Simulation summary

We ran transition-state theory on optB88-vdW//r²SCAN+rVV10 on the reaction [C5H7O2]* + Ru(tmm)(CO)3 → [C5H7O2]Ru(tmm)(CO)2* + CO (Ru(tmm)(CO)3 = tricarbonyl(trimethylenemethane)ruthenium) at a full inhibitor layer of acetylacetone (enol) (bound by Hacac → C5H7O2* + ½ H2; 2.4 per nm²) on Pt(111) (clean surface) (1.67 nm² cell, gas at 10 Pa) (remark: not checked against measurements; an unconfirmed saddle; with estimated vibrations) and found that its Arrhenius parameter Ea for the rate constant from the adsorbed state at 250 °C is 1.71 eV, its log10(k/s⁻¹) from the adsorbed state at 250 °C is -4.7, its log10 of the backward rate constant (s⁻¹) at 250 °C is 8.7 and its log10 of the fraction of impinging molecules that react at 250 °C is -15.7.
We ran r²SCAN-D4//ωB97X-D3(BJ) on the entrance-channel complex of the gas-phase Ga(C2H5)3 + H → Ga(C2H4)(C2H5)2 + H2 abstraction (doublet) (remark: not checked against measurements) and found that its H − H(separated reactants) at 298 K is -93.9 kJ mol⁻¹.
We ran PBEsol on HSE06 geometries on tungsten at an interstitial site in monoclinic hafnia (P21/c, No. 14) (charge +1, spin 1/2, about C1 symmetry, nucleus: W with 6 O at 2.09 to 2.21 Å and 4 Hf at 2.59 to 2.84 Å, part of the defect and with the most spin) (remark: transition-metal guests' couplings missed their lab check; the orbital term is left out, and may be large; the isotropic part lacks core polarization) and found that its anisotropic ¹⁸³W hyperfine coupling constant b (A∥ = a + 2b) is 17.5 MHz.
When HCOOH adsorbed on dehydrated a-SiO2 with strained, exposed Si sites and a free OH density of 1.4 nm⁻² (coverage 0.69 per nm², intact) is calculated with r²SCAN+rVV10 (remark: this method missed its lab check; one small patch, and a learned potential made the glass; the surface is metastable, as it has a lower form; at best metastable, as a reacted form is lower in r2SCAN+rVV10), the adsorption energy, defined as E(adsorbate/surface) − E(surface) − E(free adsorbate) is -1.01 eV.
When gaseous HfCl2(OiPr) (name: dichloro(isopropoxo)hafnium) is calculated with r²SCAN-D4//ωB97X-D3(BJ) (remark: not checked against measurements), the IE_v is 7.34 eV, the AIE is 6.96 eV, the vertical electron affinity is 0.72 eV, the electron affinity (adiabatic) is 0.74 eV and the vertical photodetachment energy of the anion is 0.85 eV.
When a pair made of a phosphorus-on-nitrogen substitution and interstitial nitrogen in wurtzite gallium nitride (in its lowest form at each charge) is calculated with HSE (remark: not checked against measurements), the change in defect formation energy at -1.5% volumetric strain under hydrostatic deformation, charge state 0 is 411 meV, the change in defect formation energy at +1.5% volumetric strain under hydrostatic deformation, charge state 0 is -400 meV, the strain-induced shift in formation energy under -2% in-plane biaxial strain on (001), charge state q = 0 is 859 meV, the strain-induced shift in formation energy under +2% in-plane biaxial strain on (001), charge state q = 0 is -852 meV, the change in defect formation energy at -1% strain under uniaxial stress along [100] for charge state 0, most favorable orientation is 71 meV and the change in defect formation energy at +1% strain under uniaxial stress along [100] for charge state 0, most favorable orientation is -184 meV.
When baddeleyite-type (P21/c) Hf0.5Zr0.5O2 with 12.5% Nb substitution and 3.12% charge-compensating vacancies, both as a share of cation sites (stress-free, one quasi-random Zr14Hf13Nb4O64 cell) is calculated with GGA-PBEsol (remark: not checked against measurements), the average high-frequency dielectric constant ε∞ is 5.30.
When an N vacancy near the interface of Si4O5N2 on Si(001) (1.9 Å into the amorphous Si4O5N2 from interface 2, at a site bonded to 3 Si) is calculated with TASK (remark: one site in one model; one charge is only metastable; the defect moves or rebonds away from this site; a lower state of another sort isn't counted; the same calculation in HSE06 missed its lab check), the +1/0 CTL with respect to the VBM of Si is 1.44 eV.
We ran LAK on r²SCAN geometries on an O atom (bonded to 1 In and 2 Ga; to 1 In, 1 Ga and 1 Zn without the defect; 2.53 Å from the defect) at an O vacancy holding one H (charge -1; as H on metal; the missing O was bonded to 1 In, 2 Ga and 1 Zn; nearest metals Zn at 1.8 Å, Ga at 2.2 Å, Ga at 2.4 Å, In at 2.5 Å and Ga at 2.9 Å) in amorphous InGaZnO4 (remark: such values missed their lab check; a learned potential made the glass; it may ionize in a larger cell; metals trap two of the electrons, and in HSE06 such forms are almost never as stable as charge +1; includes a lasting rearrangement of the glass) and found that its ¹⁷O quadrupole coupling constant (C_Q) is 3.61 MHz.
We ran harmonic transition-state theory on r²SCAN+rVV10//rev-vdW-DF2 on RuO(CH2CHCHCH2)* → Ru(CH2CHCHCH2)* + O* on Ru(10-11) (remark: the same calculation in rev-vdW-DF2 missed its lab check on barriers) and found that its log10(k1/s⁻¹), forward step, T = 200 °C is 9.1, its log10(k1/s⁻¹), forward step, T = 300 °C is 9.8, its log10(k1/s⁻¹), forward step, T = 400 °C is 10.3 and its log₁₀(k_−1/s⁻¹), reverse step, per site with θ = 1 for each reacting adsorbate, T = 300 °C is 7.7.
When an O atom (bonded to 3 Zn at 1.91 to 2.06 Å and 1 In at 2.15 Å; 4.7 Å from the defect's centre; 2.8 Å into the amorphous InGaZn4O7 from the interface) at Si on Zn's site with added H (charge +1; 2.6 Å into the amorphous InGaZn4O7 from the interface) in a stack of a-Al2O3/a-InGaZn4O7 stack is calculated with PBEsol ΔSCF on HSE06 geometries (remark: atoms' shifts narrowly missed their lab check; one small model of the interface; includes a wider rearrangement of the stack), the O 1s XPS peak shift toward higher binding energy from the average position inside the amorphous InGaZn4O7 before the defect is introduced is -0.04 eV, the initial-state contribution to the O 1s core-level shift relative to the mean line position inside defect-free amorphous InGaZn4O7 is -0.13 eV and the final-state contribution to the O 1s core-level shift relative to the mean line inside defect-free amorphous InGaZn4O7 is 0.09 eV.
We ran transition-state theory on optB88-vdW//r²SCAN+rVV10 on (cyclopentadienyl)tris(dimethylamido)hafnium adsorbed on a full inhibitor layer of 1-hexyne (bound by BuCCH → C6H9* + ½ H2; 5.4 per nm²), less one molecule per cell, on bare W(110) (1.48 nm² cell, gas at 10 Pa) (remark: not checked against measurements; with estimated vibrations) and found that its common logarithm of the fraction of sites occupied by the intact molecule at equilibrium at 250 °C, disregarding reactions is -8.2.
When the Sn + Ba system (two neutral atoms in free space) (lowest electronic state found, spin-unrestricted) is calculated with scalar-relativistic r²SCAN, the net number of unpaired spins at a separation of 0.35 Å is 0.00, the net number of unpaired spins at a separation of 0.4 Å is 0.00, the net number of unpaired spins at a separation of 0.45 Å is 0.00, the net number of unpaired spins at a separation of 0.5 Å is 0.00, the net number of unpaired spins at a separation of 0.7 Å is 2 and the net number of unpaired spins at a separation of 0.8 Å is 4.
We ran rev-vdW-DF2 on CH2N(a) → HCN(a) + H(a) on IrAl(110)-Al/Ir (remark: not checked against measurements) and found that its reaction energy for separately adsorbed reactants and products is 0.30 eV.
When EtCp–SiCl bond scission in adsorbed cyclo[C(CH2CH3)(SiCl)CHCHCHCH] on Ni/Si-terminated NiSi(111) (both fragments adsorbed) is calculated with r²SCAN+rVV10//rev-vdW-DF2 (remark: not checked against measurements; the surface itself rearranges), the reaction energy for separately adsorbed reactants and products is -1.11 eV.
When an In atom (bonded to 5 O; 2.50 Å from the defect) at interstitial H (charge +1; as a hydroxyl; nearest metals In at 2.5 Å, In at 2.7 Å, In at 2.7 Å, Ga at 2.8 Å and Ga at 2.9 Å) in amorphous In-Ga-O with In:Ga = 3:1 is calculated with r²SCAN (remark: not checked against measurements; a learned potential made the glass; includes a lasting rearrangement of the glass; without the cell's charged background, about 0.2 eV higher per unit of positive charge; with the core hole its sign may differ), the initial-state In 1s core-level shift (CLS) from the mean In binding energy in the defect-free film is 0.21 eV and the In 1s binding energy shift without final-state effects, relative to the same atom in the absence of the defect is 0.22 eV.